First-principles data

Compound, Symmetry, Case, lab value, Functional, Remark, Result
FePd3B4, Pmm2, spins up-up-down, -, LDA, -, calculated band gap 0.00 eV
tetragonal SmAg2Ge2, "I4/mmm, #139", "(001) biaxial strain, ε = +2%", -, PBEsol, -, strain normal to the (001) plane -1.807 %
KCl, -, -, static permittivity = 4.7 (298 K), PBEsol, -, static permittivity 5.2
CuAgAl2Te4, P1, "+3% biaxial strain in the (001) plane, other dimensions held", -, r²SCAN, -, "energy relative to the unstrained cell 17.06 meV/atom; mean in-plane stress, positive in tension 2.940 GPa"
tetragonal Fe4CoPd2Ni, "I4/mmm, #139", -, -, LDA, without LO-TO splitting, top optical phonon 315 cm-1
monoclinic AsS, "C2/c, #15", pressure: 3 GPa, "AsS (realgar, P21/c) at ambient pressure: optical gap = 2.4 eV (photoconductivity)", GW (G0W0@r²SCAN), -, calculated band gap 1.71 eV
monoclinic CoSnBiSb, "Pm, #6", -, -, LDA, doubtful: it includes the strain energy of another functional's geometry, energy of formation 0.51 eV/atom
ZnCuAl4O8, F-43m, at 4 GPa, -, r²SCAN, -, net moment 0.07 μB/atom
Ag7Ge, Fm-3m, on the lattice of Pd7Ge, -, PET-OMAD-S (machine-learned potential), -, longitudinal speed of sound in a polycrystal 4.984 km/s; transverse speed of sound in a polycrystal 2.143 km/s; elastic Debye temperature 295.7 K
tetragonal LaNbO4, "I41/amd, #141", fixed LuNbO4 cell, -, r²SCAN, -, elastic constant C11 358.6 GPa; elastic constant C12 143.1 GPa; elastic constant C13 164.8 GPa; elastic constant C33 404.1 GPa; elastic constant C44 -30.43 GPa
monoclinic LuScGe2O7, "C2, #5", -, -, HSE06+BSE, -, refractive index at 589 nm with excitons 1.963
InN, P-6m2, -, -, PBEsol, -, density of states within about 0.2 eV of the Fermi level 0.190 states/eV per atom; mean Fermi velocity 3.905 10⁵ m/s
monoclinic Mg3CdBeSeTe4, "Cm, #8", -, -, LDA, doubtful: it includes the strain energy of another functional's geometry, energy of formation -0.66 eV/atom
orthorhombic CuAlSSe, "I212121, #24", "(010) biaxial strain, ε = +3%", -, r²SCAN, -, "energy relative to the unstrained cell 10.15 meV/atom; mean in-plane stress, positive in tension 2.708 GPa"
rhombohedral CuSiF6, "R-3, #148", -, -, WC, doubtful: it includes the strain energy of another functional's geometry, energy of formation -2.47 eV/atom
tetragonal NbZn2Co, "P4/mmm, #123", -, -, r²SCAN, -, elastic constant C13 115.4 GPa; elastic constant C33 245.3 GPa; elastic constant C44 94.98 GPa; Poisson's ratio (Hill average) 0.351
trigonal GeBi2Sb2S7, "P3m1, #156", -, -, r²SCAN+rVV10, -, energy of formation -0.35 eV/atom
trigonal CoNi2In3, "P-3m1, #164", -, -, PBEsol, without LO-TO splitting, top optical phonon 194 cm-1
monoclinic Li2MgSnS4, "Pc, #7", -, -, r²SCAN+rVV10, -, volume 22.0 Å³/atom
tetragonal CaOsPtSi2, "I-4m2, #119", -, -, SevenNet-l3i5 (machine-learned potential), -, shear modulus (Hill average) 45.70 GPa; Young's modulus (Hill average) 123.1 GPa; elastic constant C11 203.3 GPa; elastic constant C12 94.28 GPa; elastic constant C13 105.3 GPa; elastic constant C33 186.0 GPa
orthorhombic V6WFe, "Amm2, #38", "(001) biaxial strain, ε = +0.5%", -, SevenNet-l3i5 (machine-learned potential), -, "energy relative to the unstrained cell 0.443 meV/atom; mean in-plane stress, positive in tension 1.091 GPa"
ZrNb2WS8, P3m1, -, -, vdW-DF3-opt2, -, energy of formation -1.20 eV/atom
monoclinic Fe2Pd3Ni3, "Pm, #6", "biaxially strained by +1.5% in the (001) plane, cell otherwise fixed", -, TASK, -, density of states within about 0.2 eV of the Fermi level 0.923 states/eV per atom; spin polarisation near the Fermi level -71.84 %; largest spin moment on one atom 3.182 μB
cubic Laves phase LaNi2, -, -, -, r²SCAN, -, density of states within about 0.2 eV of the Fermi level 0.565 states/eV per atom; shear modulus (Hill average) 30.72 GPa; Young's modulus (Hill average) 84.30 GPa; elastic constant C11 145.8 GPa; elastic constant C12 92.16 GPa; elastic constant C44 33.61 GPa
trigonal Pd7Au2, "P-31m, #162", -, -, SevenNet-l3i5 (machine-learned potential), -, lowest optical phonon at the zone centre (negative if imaginary) 61.23 cm⁻¹
hexagonal TiVIr6, "P-6m2, #187", pressure: 5 GPa, -, r²SCAN+D3(BJ), -, volume 13.7 Å³/atom
cubic ZnTiH6, "Fm-3m, #225", -, -, vdW-DF, -, energy of formation 0.23 eV/atom
tetragonal CoNiCu, "P4/nmm, #129", -, -, MACE-MPA-0 (machine-learned potential), -, lowest optical phonon at the zone centre (negative if imaginary) 101.5 cm⁻¹
orthorhombic WNb, "Cmme, #67", -, -, SCAN, doubtful: it includes the strain energy of another functional's geometry, energy of formation -0.04 eV/atom
rock-salt RbF, "Fm-3m, #225", +1% uniaxial deformation along [001], "unstrained RbF (rocksalt, Fm-3m): band gap = 10.5 eV (80 K, direct, Γ15(3/2)-Γ1 interband threshold, optical absorption)", r²SCAN, -, calculated smallest direct gap 6.438 eV
triclinic C14H18Br2At2N2, "P-1, #2", pressure: 4.5 GPa, -, r²SCAN+rVV10, -, mean electron mass 3.39 m_e
Ga6Al2Se5S3, P3m1, +1.5% biaxial strain in the (0001) plane, -, r²SCAN+D3(BJ), -, "hole mass (harmonic mean over directions) 0.545 m_e; energy relative to the unstrained cell 4.073 meV/atom; mean in-plane stress, positive in tension 1.907 GPa"